DFT results

Calculations on Mo Σ11(113) GB + S (interstitial, site 1) with DFT-r2SCAN yield a GB segregation energy E_seg per defect of -2.97 eV, a γ_GB of 0.595 J m⁻², a grain-boundary free volume of 0.631 Å and a specific GB resistivity γ of 1.132 fΩ m².
Calculations on a Σ13(320) GB in copper with a substitutional sulfur solute at the expanded site with PET-MAD (a learned potential, grain ang: 16, relaxed ang: 12) yield a GB segregation energy E_seg per defect of -0.606 eV and a grain-boundary free volume of 1.05 Å.